Calculated properties

tetragonal Ca$_{5}$Zn$_{3}$ intermetallic (I4/mcm, #140); r²SCAN; wavenumber shift per unit pressure of the highest-lying mode: 9.4 cm-1/GPa; Gruneisen parameter of the highest phonon mode: 1.50; lowest mode Grüneisen parameter γ$_{i}$, excluding modes below 50 cm-1: 0.7; B: 29 GPa
cubic Mn$_{2}$Co$_{21}$B$_{6}$ (manganese cobalt boride) (Fm-3m, #225); r²SCAN; wavenumber shift per unit pressure of the highest-lying mode: 4.5 cm-1/GPa; Gruneisen parameter of the highest phonon mode: 1.61